First-principles data

Calculations on a neutral tin-site vacancy (site 2 of 2) in Pd₉GaSn₂ (I4mm) (supercell size: 24 atoms) with r²SCAN yield a D(E) averaged from about 0.4 eV below to about 0.4 eV above E_F of 0.661 states/eV per atom.

With SOGGA11, we obtain for a neutral palladium-site vacancy in La₂Pd₆Zn (P3̄m1) (supercell size: 27 atoms) a D(E) averaged from about 0.4 eV below to about 0.4 eV above E_F of 0.290 states/eV per atom.

Calculations on a neutral indium-site vacancy (next to 12 Cu, 3 In and 1 Mg) in MgCu₈In₃ (P3m1) (supercell size: 36 atoms) with r²SCAN yield a D(E) averaged from about 0.4 eV below to about 0.4 eV above E_F of 0.311 states/eV per atom.

With r²SCAN, we obtain for WTiO4 (I41md) a D(E) averaged from about 0.4 eV below to about 0.4 eV above E_F of 0.510 states/eV per atom.

With DFT-LDA, we obtain for ScZr2ZnN (P4/mmm) a D(E) averaged from about 0.4 eV below to about 0.4 eV above E_F of 0.486 states/eV per atom.

Calculations on neutral krypton in an interstitial position in La₃PtSi₃ (P1̄) (supercell size: 28 atoms) with HSE yield a D(E) averaged from about 0.4 eV below to about 0.4 eV above E_F of 0.415 states/eV per atom.

With optPBE-vdW, we obtain for a neutral nickel-site vacancy (next to 4 Fe and 8 Ni) in FePd₂Ni₅ (I4/mmm) (supercell size: 32 atoms) a D(E) averaged from about 0.4 eV below to about 0.4 eV above E_F of 1.149 states/eV per atom, a spin polarisation in the vicinity of the Fermi level of -44.93 %, a net μ_spin per cell of 24.66 μ_B and a maximum atom-resolved spin moment of 2.853 μ_B.

With HSE, we obtain for Ni₂AgAl₃ (P4/mmm) a D(E) averaged from about 0.4 eV below to about 0.4 eV above E_F of 0.236 states/eV per atom, a Voigt–Reuss–Hill shear modulus of 57.58 GPa, an isotropic Young's modulus in the Voigt–Reuss–Hill (VRH) scheme of 151.0 GPa, a C11 of 208.5 GPa, a C12 of 103.7 GPa and a C13 of 113.3 GPa.